Simulation summary

Task: estimate the transition-state theory on r2SCAN+rVV10 result for the reaction Hf(NMe2)4 → C8H23HfN4* + H* (by C-H scission; Hf(NMe2)4 = tetrakis(dimethylamido)hafnium) at a full inhibitor layer of (dimethylamino)trimethylsilane (bound by SiMe3(NMe2) → SiC5H14N* + ½ H2; 2.2 per nm²) on clean Ru(10-10) surface (A = 0.92 nm², P = 10 Pa) (remark: not checked against measurements; crowded by its periodic images; its electronic state is in doubt; r2SCAN+rVV10's magnetism here may be an artefact; with estimated vibrations).
Answer: Arrhenius activation energy of the reaction from the adsorbed state (250 °C) 0.64 eV, log10 of the prefactor of the reaction from the adsorbed state in s⁻¹ (250 °C) 8.4 and log10 of the rate constant of the reaction from the adsorbed state in s⁻¹ (250 °C) 2.2

Task: estimate the transition-state theory on rev-vdW-DF2//r2SCAN+rVV10 result for the reaction [C4H9S]* + MoO2Cl2 → Cl* + [C4H9S]MoO2Cl at a full inhibitor layer of butanethiol (bound by BuSH → C4H9S* + ½ H2; 5.6 per nm²) on clean Cu(110) surface (A = 1.08 nm², P = 10 Pa) (remark: not checked against measurements; a lower path may exist; from a constrained structure, not a true saddle; the top may be a constrained point on the way into the layer; with estimated vibrations).
Answer: log10 of the net rate per site in s⁻¹, ignoring competing reactions (250 °C) -23.0, log10 of the net rate per site in s⁻¹, ignoring competing reactions (400 °C) -17.8 and log10 of the net rate per site in s⁻¹, ignoring competing reactions (550 °C) -14.5